DFT results

With r2SCAN, we obtain for PdCd<sub>6</sub>O<sub>8</sub> (space group Fm-3m) a distance to the next valence band of 0.00 eV.
Calculations on In<sub>2</sub>BaCs<sub>2</sub>Br<sub>6</sub> (space group C2/m) with r2SCAN+rVV10 yield a distance to the next valence band of 0.79 eV.
With r2SCAN, we obtain for Ag<sub>8</sub>Ba<sub>2</sub>Se<sub>7</sub> (space group Pmn2<sub>1</sub>) a distance to the next valence band of 0.00 eV.
With r2SCAN+rVV10, we obtain for C6H10N4 (space group P21/c) a distance to the next valence band of 0.01 eV.